CpRu(CO)2(C2H5)(ads) → CpRu(CO)2(CHCH3)(ads) + H(ads) on Ru(10-15) at a C2H5 precoverage of 4.1 nm⁻², 1.69 nm² cell
functional: r²SCAN+rVV10//rev-vdW-DF2
remark: the same calculation in rev-vdW-DF2 missed its lab check on clean surfaces' barriers; any barrier to entering the layer is left out
energy of the transition state relative to the gas-phase reactant: -2.45 eV

IrF6* → IrF5* + F* on Ir(111) precovered with 21.3 B/nm², 1.03 nm² cell
functional: rev-vdW-DF2
remark: this method missed its lab check on clean surfaces' barriers; the surface itself rearranges; the search may have missed a lower arrangement of the layer
energy of the transition state relative to the gas-phase reactant: -4.83 eV

MoF5* → MoF4* + F* on Mo(110) precovered with 10.7 H/nm², 1.12 nm² cell
functional: rev-vdW-DF2
remark: this method missed its lab check on clean surfaces' barriers
energy of the transition state relative to the gas-phase reactant: -2.99 eV
energy of the transition state less that on the clean surface, both relative to the gas: 0.92 eV

reaction Rh(EtCp)(cod)* → Rh(cod)* + (EtCp)* on Rh(211) precovered with 11.2 H per nm², 1.78 nm² cell, cod: 1,5-cyclooctadiene
functional: rev-vdW-DF2
remark: this method missed its lab check on clean surfaces' barriers
energy of the transition state relative to the gas-phase reactant: -2.09 eV